DFT results

crystal; space group; case; theory; remark; result
CaAl₂; Fd3̄m; random substitution of calcium by aluminum, Ca-site fraction 18%, overall site fraction 5.9/100; DFT (PBEsol); -; density of states at the Fermi level 0.45 states/(eV atom)
Cl-substituted 2H-WS₂ (P63/mmc, 2.08% of S replaced, N_Cl = 7.7×10²⁰ cm⁻³); -; bulk layered material, neutral dopants in a periodic supercell, r2SCAN+rVV10 lattice constants of the pristine host; r2SCAN on r2SCAN+rVV10 geometries; the same calculation in HSE06 missed its lab check; change from spin-orbit coupling in the optical effective mass (undoped host with as many electrons in rigid bands) 5 %
gas-phase ion-pair formation e⁻ + Bi(vinyl)2 → Bi(vinyl)⁺ + C2H3⁻ + e⁻; -; -; PBE0-D3(BJ)//ωB97X-D3(BJ); not checked against measurements; thermochemical threshold energy at 0 K 9.14 eV
KNbO₃ crystallized in a perovskite lattice; -; (001) film at +3% biaxial strain, space group Amm2; r2SCAN+rVV10; not checked against measurements; "mean bond length of K 2.853 Å; shortest bond of K 2.721 Å; effective coordination number of K 11.6; largest displacement of K from its ideal site 0.16 Å; mean bond length of Nb 1.942 Å; shortest bond of Nb 1.861 Å"
disordered RuO₂ layer on Ru(0001), with 3.8 OH per nm² (a model of ruthenium's native oxide); -; reaction O-H* + SiMe2(NMe2)2 → O-SiMe2(NMe2)* + HNMe2 (SiMe2(NMe2)2 = bis(dimethylamino)dimethylsilane), 1.57 nm² supercell, gas pressure 10 Pa; transition-state theory on r2SCAN+rVV10; "this method missed its lab check on sticking probabilities; a higher saddle may lie on the way; includes a change of the surface's moments; includes a rearrangement of the surface; its electronic state is in doubt; one patch of a glass that a learned potential made; with estimated vibrations"; "Arrhenius activation energy of the reaction from the adsorbed state (250 °C) 0.58 eV; log10 of the prefactor of the reaction from the adsorbed state in s⁻¹ (250 °C) 14.2; log10 of the rate constant of the reaction from the adsorbed state in s⁻¹ (250 °C) 8.7"
MoF₅(g) + 13/2 SiH₂I₂(g) → MoSi₂(s) + 5/4 SiF₄(g) + 13/4 SiI₄(g) + 13/2 H₂(g); -; -; CCSD(T) with measured sublimation enthalpies and rev-vdW-DF2's formation energy of the solid; -; reaction enthalpy at 298 K -9.85 eV
SiO₂/Si₃N₄ interface; -; "Si atom (bonded to 2 O at 1.56 to 1.57 Å and 1 N at 1.64 Å; 2.3 Å from the defect's centre; 0.6 Å into the amorphous SiO2 from the interface) at an O vacancy (charge +2; 1.4 Å into the amorphous SiO2 from the interface) in a stack"; HSE06 hybrid DFT; one small model of the interface; intrinsic-atomic-orbital (IAO) charge of Si (ground state) 1.78 e
a-HfO₂ (6.7 OH/nm²); -; "O atom (bonded to 2 H, and to Hf of the surface; donating an H bond to O) of intact adsorbed H2O, surface concentration Γ = 0.84 nm⁻²"; HSE06 ΔSCF on r2SCAN+rVV10 geometries; "its lab check passed, but had no case like this; one small patch, and a learned potential made the glass"; "core-level O 1s binding energy (from the vacuum level of the adsorbate-free surface, calibrated to one measured line) 537.89 eV; core-level O 1s binding-energy shift (relative to the substrate's own line) 3.54 eV"